Computed values

chalcopyrite BeGeAs2 by DFT (r2SCAN) → r2SCAN Boltzmann-transport lattice thermal conductivity κl along the best-conducting direction at 300 K 46.36 W/m-K
chalcopyrite MgSnP2 by DFT (r2SCAN) → r2SCAN Boltzmann-transport lattice thermal conductivity κl along the best-conducting direction at 300 K 21.48 W/m-K
magnesium cadmium telluride (MgCdTe2) (space group I-42d, No. 122), temperature: 300 by r2SCAN+rVV10 → r2SCAN Boltzmann-transport lattice thermal conductivity κl along the best-conducting direction at 300 K 4.53 W/m-K, κL (avg., isotopically pure, 300 K, r2SCAN-BTE) 4.60 W/m-K, four-phonon contribution to the total scattering rate of heat-carrying phonons at 300 K (BTE, r2SCAN) 22.1 %, cutoff MFP giving half of the total lattice thermal conductivity at 300 K by the BTE with the r2SCAN meta-GGA 193.3 nm, κL along a at 300 K (BTE, r2SCAN) 4.53 W/m-K, lattice contribution to the thermal conductivity along b at 300 K (Boltzmann transport, r2SCAN meta-GGA) 4.53 W/m-K
Mg4Te3Se (space group P-4m2) by r2SCAN+rVV10 → r2SCAN Boltzmann-transport lattice thermal conductivity κl along the best-conducting direction at 300 K 10.79 W/m-K
copper cadmium aluminum telluride (CuCdAlTe3) (space group C2221, No. 20), temperature: 300 by DFT (r2SCAN) → r2SCAN Boltzmann-transport lattice thermal conductivity κl along the best-conducting direction at 300 K 5.00 W/m-K, κL (avg., isotopically pure, 300 K, r2SCAN-BTE) 4.51 W/m-K, four-phonon contribution to the total scattering rate of heat-carrying phonons at 300 K (BTE, r2SCAN) 16.1 %, cutoff MFP giving half of the total lattice thermal conductivity at 300 K by the BTE with the r2SCAN meta-GGA 128.2 nm, κL along a at 300 K (BTE, r2SCAN) 3.54 W/m-K, lattice contribution to the thermal conductivity along b at 300 K (Boltzmann transport, r2SCAN meta-GGA) 4.80 W/m-K
Zn4Te3Se (space group P-43m, No. 215) by r2SCAN+rVV10 → r2SCAN Boltzmann-transport lattice thermal conductivity κl along the best-conducting direction at 300 K 13.50 W/m-K, increase in lattice thermal conductivity on isotopic purification at 300 K (dispersion-corrected r2SCAN) 3.3 %
magnesium cadmium tin phosphide (MgCdSn2P4) (space group I-4, No. 82) by r2SCAN+rVV10 → r2SCAN Boltzmann-transport lattice thermal conductivity κl along the best-conducting direction at 300 K 14.65 W/m-K
CuGa2AsS2 (space group I-4m2, No. 119) by r2SCAN+rVV10 → r2SCAN Boltzmann-transport lattice thermal conductivity κl along the best-conducting direction at 300 K 12.95 W/m-K, increase in lattice thermal conductivity on isotopic purification at 300 K (dispersion-corrected r2SCAN) 0.83 %